With r²SCAN, we obtain for Gd7Rh3 [P63mc] a ρ_calc of 8.88 g/cm³, an energy above the convex hull of competing phases of -11 meV per atom, a cohesive energy (E_coh) of 5.01 eV atom⁻¹ and a density of states at the Fermi energy of 0.78 per eV per atom.
Calculations on KNa2P [Fm-3m] with r²SCAN yield a formation enthalpy of -0.41 eV atom⁻¹.